Calculated properties

Within HSE, the monoclinic ordered In0.8Al0.2P0.4Sb0.6 (100) surface in C2 (19.5 Å film) is found to have an electron affinity (EA) of 3.1 eV.